{"formula": "Al₈Se₇S", "sg": "Cm, No. 8", "case": "on the lattice of Ga8Se7S", "xc": "PBE+D3(BJ)", "remark": "doubtful", "average electron effective mass [m_0]": 0.60}
{"formula": "Ti₂SiGeO₈", "sg": "Imm2, No. 44", "xc": "PBEsol", "average electron effective mass [m_0]": 1.17}
{"formula": "Cd₃MnTe₄ (cadmium manganese telluride)", "sg": "Pmm2, No. 25", "case": "+4.5% biaxial strain in the (001) plane", "xc": "PBEsol", "average electron effective mass [m_0]": 0.11}
{"formula": "Pb₂HfTiO₆ (lead hafnium titanium oxide)", "sg": "I4mm, No. 107", "case": "+1% biaxial strain in the (100) plane", "xc": "PBEsol", "remark": "doubtful", "average electron effective mass [m_0]": 0.55}
{"formula": "HgCl", "sg": "I4/mmm", "xc": "rev-vdW-DF2", "average electron effective mass [m_0]": 0.56}
{"formula": "LiSbSe₂", "sg": "R-3m, No. 166", "xc": "PBEsol", "average electron effective mass [m_0]": 0.17}
{"formula": "LuGa₂AlS₆ (lutetium gallium aluminum sulfide)", "sg": "R3, No. 146", "case": "+1.5% biaxial strain in the (0001) plane", "xc": "PBEsol", "average electron effective mass [m_0]": 0.20}
{"formula": "Zr3Si3N8", "sg": "C2", "xc": "r2SCAN", "average electron effective mass [m_0]": 0.72}